Calculated properties

When neutral hydrogen at an interstitial site (H_i) in cabriite (Pd2CuSn) (32-atom cell) is calculated with r2SCAN, the maximum displacement of a host atom from its unrelaxed position is 0.026 Å.
We ran PBEsol on the (110) facet of Pd2InAl (P4/mmm) (17.3 Å film) and found that its surface energy is 1.17 J m-2.